Calculated properties

- YAlO₃ perovskite, neutral Al monovacancy (V_Al), 40-atom supercell, elemental reference states: PBE formation enthalpy 11.75 eV
- TaMoSe₄ (P6̄m2), neutral Mo antisite on the Se site (Mo_Se) (next to 3 Ta), 24-atom supercell, elemental reference states: rev-vdW-DF2 formation enthalpy 3.73 eV
- SnSi₇ (Pm), neutral Si antisite on the Sn site (Si_Sn), Sn-rich growth conditions, 32-atom supercell, -1% in-plane biaxial strain, (001)-oriented (hexagonal parent {10-10}): PET-MAD-S 1.6 (machine-learned potential) formation enthalpy -0.76 eV
- Ti₂TaNbSi₈ (Cm), neutral Si monovacancy (V_Si) (site 4 of 6), 24-atom supercell, elemental reference states: PBEsol formation enthalpy 0.60 eV
- SnPb₂SiGe₄ (Amm2), neutral Sn antisite on the Pb site (Sn_Pb), 32-atom supercell, elemental reference states: MACE-MPA-0 (machine-learned potential) formation enthalpy -0.47 eV
- InGaP2 (R-3m), neutral P vacancy, 28-atom cell, from the pure elements: r2SCAN formation enthalpy -0.51 eV
- In₃GaPAs₃ (R3m), neutral Ga monovacancy (V_Ga), 32-atom supercell, elemental reference states: MACE-MPA-0+D3(BJ) (machine-learned potential) formation enthalpy 2.42 eV
- ZrSn₃S₈ (C2/m), neutral interstitial H atom (Hᵢ), 24-atom supercell, elemental reference states: PBE+D3(BJ) formation enthalpy 0.11 eV
- TiSiO₄ (F4̄3m), neutral O monovacancy (V_O), 24-atom supercell, elemental reference states: PBE formation enthalpy 5.64 eV
- AgAl₃ (Cmmm), neutral Al monovacancy (V_Al) (next to 2 Ag and 10 Al), silver-rich, 32 atoms/cell: PET-MAD-S 1.6 (machine-learned potential) formation enthalpy 0.71 eV
- WMoS3Te (Imm2), neutral S-on-Te antisite, 24-atom cell, from the pure elements: LDA (remark: doubtful: it includes the strain energy of another functional's geometry) formation enthalpy -1.41 eV
- InAlO₃ (Cm), neutral In antisite on the Al site (In_Al) (6-fold site), 30-atom supercell, elemental reference states: r2SCAN formation enthalpy 3.67 eV
- Zn₄GeSiO₈ (I4̄), neutral Zn monovacancy (V_Zn), 28-atom supercell, elemental reference states: vdW-DF2 (remark: doubtful: it includes the strain energy of another functional's geometry) formation enthalpy 6.44 eV
- hP12-WB2 (P63/mmc), neutral B vacancy (site 2 of 3), 48-atom cell, B-rich: r2SCAN (remark: doubtful) formation enthalpy -0.66 eV
- WHfSTe3, neutral S vacancy in a sheet, 36-atom cell, from the pure elements: PET-OMAD-S (machine-learned potential) formation enthalpy 3.30 eV
- InGa3S4 (P3m1), neutral S vacancy (site 4 of 4), 32-atom cell, from the pure elements: r2SCAN+D4 formation enthalpy 2.15 eV